Zr5CuPb3 (P63/mcm, No. 193) | r2SCAN meta-GGA | total magnetic moment per atom: 0.00 μ_B/atom